First-principles data

crystal, symmetry, case, functional, remark, result
lanthanum aluminum iron oxide LaAlFe₂O₆, R32, -, DFT (PBEsol), -, density of states N(E) averaged over approximately EF ± 0.4 eV 0.448 states/eV per atom; DOS spin polarization near EF -61.58 %; largest single-site spin moment (m_max) 2.424 μB
AlNaK₂AsP, Ima2, -, DFT (PBE), -, ε(0) 12.0
delta′-Ti2N, I41/amd, "(100) surface, 6.2 Å film", DFT (PBEsol), -, mean distance to the closest neighbouring atom 2.008 Å; geometric slab thickness excluding atomic radii 4.388 Å; minimum atomic pair distance r_min 1.947 Å
As₂Sb₂Se₃Te₃, Cm, "free-standing 2D crystal, thickness 1 layer", PET-OMAD-S (machine-learned potential), doubtful: it includes the strain energy of another functional's geometry, E_form -0.01 eV per atom
scandium aluminum nitride Sc₃Al₂N₅, Immm, "(010) face, 8.9 Å thin film", PET-OMat-S+D3(BJ) (machine-learned potential), -, γ_surf 1.56 J/m^2
RbAuO2, Cmcm, "(100) surface, 9.4 Å film", DFT (PBEsol), -, electron affinity (EA) 2.50 eV
Sb₂SSeTe, R3m, "substitutional Si on the Sb site (SiSb) (3-fold site), 1 out of 14", PET-OMat-S+D3(BJ) (machine-learned potential), -, substitutional energy -0.01 eV
indium gallium aluminum phosphide InGaAlP₃, Cm, "(010) face, 4.0 Å thin film", WC, -, electron affinity (EA) 3.53 eV